First-principles data

HSE06 gives a Ti_Zr center (next to 2 Nb and 6 Rh) in Zr6NbRh5 (C2/m) (1/12 substitution) an electronic density of states near the Fermi level (within about 0.4 eV) of 0.570 states/eV per atom.

PBEsol predicts that RuPb2 (P4_2/mnm) has an average volume per atom of 26 Å3/atom.

r2SCAN+SOC gives a (1 1 0)-oriented surface of PtPd5Ag4 (P4/mmm) (7.9 Å thick) an E_vac − EF of 4.8 eV.

r²SCAN gives BaSr2Au3In9 (Fmm2) an electronic density of states near the Fermi level (within about 0.4 eV) of 0.383 states/eV per atom and a mixing enthalpy with respect to I4mm BaAuIn3 and I4mm SrAuIn3 of 2.580 meV/atom.

SG4 predicts that the (10-10) surface of CaMgAl (P-62m) (6.8 Å film) has an E_vac − EF of 2.9 eV.

MACE-MPA-0 (machine-learned potential) predicts that a (10-10)-oriented surface of BaCoO2 (P3_121) (16.4 Å thick) has a surface energy σ of 0.8 J m⁻².

WC predicts that a V_B⁰ center in AlBN2 (P-4m2) (pure-element reservoirs, 32-atom supercell) (remark: doubtful: it includes the strain energy of another functional's geometry) has a defect formation enthalpy ΔHf of 7.0 eV.

r2SCAN+SOC predicts that a (1 1 0)-oriented surface of half-Heusler TiIrAs (F-43m) (6.2 Å thick) has an E_vac − EF of 4.2 eV.

PET-OMAD-S (machine-learned potential) gives HfZrTiSe6 (P312) (remark: doubtful: it includes the strain energy of another functional's geometry) a mixing enthalpy with respect to P-31m Hf2TiSe6 and P-31m Zr2TiSe6 of 0.422 meV/atom.

PBEsol gives SnGe2 (C2/m) an electronic density of states near the Fermi level (within about 0.2 eV) of 0.053 states/eV per atom.

LDA predicts that Pt substituting for Cd in CdAs2 (I4122) (1 in 8) (remark: doubtful: it includes the strain energy of another functional's geometry) has a substitution energy of 0.8 eV.

PBEsol gives TaWB2 (Pm) an electronic density of states near the Fermi level (within about 0.4 eV) of 0.331 states/eV per atom and a mixing enthalpy with respect to Cmcm WB and Cmcm TaB of -15.50 meV/atom.

PBEsol gives a (1 1 1)-oriented surface of δ-titanium hydride (Fm-3m) (10.1 Å thick) a surface energy σ of 1.5 J m⁻².

r²SCAN predicts that TaPd2Zn (P4/mmm) has a formation energy of -0.5 eV per atom.

WC gives a Na_Ti center in rhombohedral barium titanate (1/7 substitution) a theoretical largest spacing between adjacent energy levels near the Fermi level of 2.382 eV and a theoretical ε(lowest unoccupied) − ε(highest occupied) of 0.000 eV. When undoped BaTiO3 (perovskite, P4mm) is measured, the band gap is 3.3 eV (approximate).

LDA predicts that a (1 0 0)-oriented surface of ordered Zr0.5Ti0.5O2 (P-42_1m) (7.1 Å thick) has a VBM depth below vacuum of 7.8 eV.